We ran DFT (PBEsol) on FeNi3 (No. 166) and found that its density of states within about 0.2 eV of the Fermi energy is 1.182 states/eV per atom, its mean Fermi speed is 2.741 10⁵ m/s, its spin polarisation near the Fermi level is -68.24 % and its largest local magnetic moment (spin contribution) is 2.451 Bohr magnetons. In the lab, FeNi3 (Pm-3m) shows an ordered moment of 3 μB (for Fe, ordered alloy, approximate value, neutron scattering). When NaSeSnTe (No. 160) (at a pressure of 8 GPa) is calculated with DFT (PBEsol), the density of states within about 0.2 eV of the Fermi energy is 0.330 states/eV per atom and the mean Fermi speed is 5.783 10⁵ m/s. We ran DFT (PBEsol) on In (I41/amd) and found that its density of states within about 0.2 eV of the Fermi energy is 0.533 states/eV per atom and its mean Fermi speed is 13.12 10⁵ m/s. We ran DFT (PBEsol) on AuCu3-type YIn3 (Pm-3m) and found that its density of states within about 0.2 eV of the Fermi energy is 0.443 states/eV per atom, its mean Fermi speed is 7.242 10⁵ m/s, its G_VRH is 30.63 GPa, its Hill Young's modulus E_H is 79.05 GPa, its elastic constant C11 is 100.5 GPa and its elastic constant C12 is 44.06 GPa. When Ag4AsSb (No. 99) is calculated with DFT (PBE), the density of states within about 0.2 eV of the Fermi energy is 0.420 states/eV per atom. When C2HfZr (No. 123) (-3.6% [001] uniaxial strain, lateral dimensions fixed) is calculated with PW91, the density of states within about 0.2 eV of the Fermi energy is 0.132 states/eV per atom. When FeB-type TiSi (Pnma) is calculated with LDA (VWN) (remark: doubtful: the average over energy may be far from the value at the Fermi level itself, and can even change the other way), the density of states within about 0.2 eV of the Fermi energy is 0.321 states/eV per atom. When a sheet of TaAsCl (+0.8% uniaxial strain along a shortest lattice vector) is calculated with DFT (PBEsol) (remark: doubtful: the cells may differ in a second way, such as a distortion that only some of them made, so their differences needn't come from the stated change), the density of states within about 0.2 eV of the Fermi energy is 0.444 states/eV per atom, the E_strained − E_unstrained is -2.325 meV/atom and the σ_2D (uniaxial, tensile positive) is -1.655 N/m. We ran DFT (PBEsol) on CoFeMnNi5 (No. 25) (biaxial ε_∥ = +0.5%, (001) plane) and found that its density of states within about 0.2 eV of the Fermi energy is 0.834 states/eV per atom, its spin polarisation near the Fermi level is -14.09 %, its largest local magnetic moment (spin contribution) is 3.105 Bohr magnetons, its E_strained − E_unstrained is 0.393 meV/atom and its mean biaxial stress (tension positive) is 1.248 GPa. We ran DFT (PBEsol) on GeSi4Sn3 (No. 35) (biaxial ε_∥ = +1.6%, (001) plane) and found that its density of states within about 0.2 eV of the Fermi energy is 0.034 states/eV per atom, its E_strained − E_unstrained is 4.063 meV/atom and its mean biaxial stress (tension positive) is 1.655 GPa. We ran optB88-vdW on PbZnSTe (P4/mmm) and found that its density of states within about 0.2 eV of the Fermi energy is 0.374 states/eV per atom and its mean Fermi speed is 5.145 10⁵ m/s. When O6Pb2RuZr (No. 87) is calculated with DFT (PBE), the density of states within about 0.2 eV of the Fermi energy is 0.283 states/eV per atom, the spin polarisation near the Fermi level is -94.27 % and the largest local magnetic moment (spin contribution) is 1.220 Bohr magnetons. When CeMg2Si2-type As2BaPd2 is calculated with MS2, the density of states within about 0.2 eV of the Fermi energy is 0.352 states/eV per atom. When MoPtS3Se (No. 6) is calculated with rVV10, the density of states within about 0.2 eV of the Fermi energy is 0.592 states/eV per atom. We ran r2SCAN meta-GGA on Ta3W4 (No. 146) and found that its density of states within about 0.2 eV of the Fermi energy is 0.654 states/eV per atom. We ran r2SCAN meta-GGA on O6RuSr2Ti (No. 123) (biaxial ε_∥ = +0.8%, (001) plane) and found that its density of states within about 0.2 eV of the Fermi energy is 0.137 states/eV per atom.